DFT results

* NiAl (Pm-3m), Cl migration by the interstitial mechanism: r2SCAN + harmonic transition-state theory (remark: not checked against measurements; the small cell strains the interstitial, raising its energy; the small cell strains the saddle, raising its energy; most of the impurity would be trapped at vacancies, so a measured diffusivity would be lower) log10 of the diffusivity in m²/s (100 °C) -10.7, log10 of the diffusivity in m²/s (400 °C) -9.0, log10 of the diffusivity in m²/s (800 °C) -8.3, activation energy of diffusion (Arrhenius slope at 400 °C) 0.28 eV, log10 of the diffusion prefactor D0 in m²/s (400 °C) -7.0